First-principles data

Calculations on NaAl5Ti2O12 (Pbam) with r²SCAN shifted to the HSE06 gap yield a direct optical absorption onset E_onset at 1 μm⁻¹ of 4.56 eV, a theoretical offset of the absorption onset above the band gap of 0.06 eV, a direct optical absorption onset E_onset at 10 μm⁻¹ of 5.02 eV, a coefficient of direct absorption for 589 nm light of 0.00 per μm and an ideal solar cell efficiency for a 0.5 μm thick absorber with direct absorption only of 0.0 %.

Calculations on lithium calcium germanate (Li₂CaGeO₄) (#121) with r²SCAN shifted to the HSE06 gap yield a direct optical absorption onset E_onset at 1 μm⁻¹ of 6.26 eV, a theoretical offset of the absorption onset above the band gap of 0.08 eV, a direct optical absorption onset E_onset at 10 μm⁻¹ of 6.71 eV, a coefficient of direct absorption for 589 nm light of 0.00 per μm and an ideal solar cell efficiency for a 0.5 μm thick absorber with direct absorption only of 0.0 %.

With r²SCAN+U shifted to the HSE06 gap, we obtain for CuMn₂O₉Sr₄ (#1) a direct optical absorption onset E_onset at 1 μm⁻¹ of 3.84 eV, a theoretical offset of the absorption onset above the band gap of 0.38 eV, a direct optical absorption onset E_onset at 10 μm⁻¹ of 4.59 eV, a coefficient of direct absorption for 589 nm light of 0.00 per μm and an ideal solar cell efficiency for a 0.5 μm thick absorber with direct absorption only of 0.3 %.

With r²SCAN shifted to the HSE06 gap, we obtain for CaLiO₉P₃ (#2) a direct optical absorption onset E_onset at 1 μm⁻¹ of 8.41 eV, a theoretical offset of the absorption onset above the band gap of 0.68 eV, a direct optical absorption onset E_onset at 10 μm⁻¹ of 9.34 eV, a coefficient of direct absorption for 589 nm light of 0.00 per μm and an ideal solar cell efficiency for a 0.5 μm thick absorber with direct absorption only of 0.0 %.

With r²SCAN shifted to the HSE06 gap, we obtain for ScTc2O8Cl (P-3m1) a direct optical absorption onset E_onset at 1 μm⁻¹ of 3.18 eV, a theoretical offset of the absorption onset above the band gap of 0.33 eV, a direct optical absorption onset E_onset at 10 μm⁻¹ of 3.28 eV, a coefficient of direct absorption for 589 nm light of 0.00 per μm and an ideal solar cell efficiency for a 0.5 μm thick absorber with direct absorption only of 2.6 %.

With r²SCAN+rVV10 shifted to the HSE06 gap, we obtain for GeK₂S₂Se (#2) a direct optical absorption onset E_onset at 1 μm⁻¹ of 3.50 eV, a theoretical offset of the absorption onset above the band gap of 0.24 eV, a direct optical absorption onset E_onset at 10 μm⁻¹ of 4.11 eV, a coefficient of direct absorption for 589 nm light of 0.00 per μm and an ideal solar cell efficiency for a 0.5 μm thick absorber with direct absorption only of 1.6 %.

With r²SCAN+rVV10 shifted to the HSE06 gap, we obtain for H₂I₄NdPr (#187) (remark: 4f levels left out) a direct optical absorption onset E_onset at 1 μm⁻¹ of 3.91 eV, a theoretical offset of the absorption onset above the band gap of 0.27 eV, a direct optical absorption onset E_onset at 10 μm⁻¹ of 4.05 eV, a coefficient of direct absorption for 589 nm light of 0.00 per μm and an ideal solar cell efficiency for a 0.5 μm thick absorber with direct absorption only of 0.1 %.

With r²SCAN shifted to the HSE06 gap, we obtain for CdSeO4·H2O (P21/c) a direct optical absorption onset E_onset at 1 μm⁻¹ of 5.57 eV, a theoretical offset of the absorption onset above the band gap of 0.90 eV, a direct optical absorption onset E_onset at 10 μm⁻¹ of 6.12 eV, a coefficient of direct absorption for 589 nm light of 0.00 per μm and an ideal solar cell efficiency for a 0.5 μm thick absorber with direct absorption only of 0.0 %.

With r²SCAN shifted to the HSE06 gap, we obtain for F₈Na₂TlY (#47) a direct optical absorption onset E_onset at 1 μm⁻¹ of 5.53 eV, a theoretical offset of the absorption onset above the band gap of 0.54 eV, a direct optical absorption onset E_onset at 10 μm⁻¹ of 5.71 eV, a coefficient of direct absorption for 589 nm light of 0.00 per μm and an ideal solar cell efficiency for a 0.5 μm thick absorber with direct absorption only of 0.0 %.

Calculations on CsNa2GdBr6 (R3) with r²SCAN+rVV10 shifted to the HSE06 gap yield a direct optical absorption onset E_onset at 1 μm⁻¹ of 5.43 eV, a theoretical offset of the absorption onset above the band gap of 0.06 eV, a direct optical absorption onset E_onset at 10 μm⁻¹ of 6.64 eV, a coefficient of direct absorption for 589 nm light of 0.00 per μm and an ideal solar cell efficiency for a 0.5 μm thick absorber with direct absorption only of 0.0 %.

Calculations on β-K2SO4-type caesium selenate with r²SCAN shifted to the HSE06 gap yield a direct optical absorption onset E_onset at 1 μm⁻¹ of 7.00 eV, a theoretical offset of the absorption onset above the band gap of 0.93 eV, a direct optical absorption onset E_onset at 10 μm⁻¹ of 7.27 eV, a coefficient of direct absorption for 589 nm light of 0.00 per μm and an ideal solar cell efficiency for a 0.5 μm thick absorber with direct absorption only of 0.0 %.

Calculations on ErF₄Tl (#63) with r²SCAN shifted to the HSE06 gap (remark: 4f levels left out) yield a direct optical absorption onset E_onset at 1 μm⁻¹ of 6.02 eV, a theoretical offset of the absorption onset above the band gap of 0.61 eV, a direct optical absorption onset E_onset at 10 μm⁻¹ of 6.48 eV, a coefficient of direct absorption for 589 nm light of 0.00 per μm and an ideal solar cell efficiency for a 0.5 μm thick absorber with direct absorption only of 0.0 %.

Calculations on BaSn(SO4)2 (P-3) with r²SCAN shifted to the HSE06 gap yield a direct optical absorption onset E_onset at 1 μm⁻¹ of 5.16 eV, a theoretical offset of the absorption onset above the band gap of 0.06 eV, a direct optical absorption onset E_onset at 10 μm⁻¹ of 5.16 eV, a coefficient of direct absorption for 589 nm light of 0.00 per μm and an ideal solar cell efficiency for a 0.5 μm thick absorber with direct absorption only of 0.0 %.

With r²SCAN shifted to the HSE06 gap, we obtain for Ac₂N₄W (#12) a direct optical absorption onset E_onset at 1 μm⁻¹ of 3.31 eV, a theoretical offset of the absorption onset above the band gap of 0.67 eV, a direct optical absorption onset E_onset at 10 μm⁻¹ of 3.70 eV, a coefficient of direct absorption for 589 nm light of 0.00 per μm and an ideal solar cell efficiency for a 0.5 μm thick absorber with direct absorption only of 2.2 %.

Calculations on C₈H₇ClN₂ (#15) with r²SCAN+rVV10 shifted to the HSE06 gap yield a direct optical absorption onset E_onset at 1 μm⁻¹ of 4.31 eV, a theoretical offset of the absorption onset above the band gap of 0.01 eV, a direct optical absorption onset E_onset at 10 μm⁻¹ of 4.61 eV, a coefficient of direct absorption for 589 nm light of 0.00 per μm and an ideal solar cell efficiency for a 0.5 μm thick absorber with direct absorption only of 0.0 %.

With r²SCAN+U shifted to the HSE06 gap, we obtain for Ga4Cr2O9 (P-3c1) a direct optical absorption onset E_onset at 1 μm⁻¹ of 5.05 eV, a theoretical offset of the absorption onset above the band gap of 0.14 eV, a direct optical absorption onset E_onset at 10 μm⁻¹ of 5.24 eV, a coefficient of direct absorption for 589 nm light of 0.00 per μm and an ideal solar cell efficiency for a 0.5 μm thick absorber with direct absorption only of 0.0 %.